Within r²SCAN, an interstitial He atom (He(i)) in Sc2Ni9Ir [P-6m2] is found to have a single-atom helium binding energy in the host of -1.61 eV, a relaxation volume of one He interstitial of 3.7 Å³ and a change in total magnetization of the cell upon insertion of one He atom of 0.12 μ_B. Zn2GaF7 (100) [P-1] was studied in r²SCAN, where its E_surf equals 0.6 J/m2.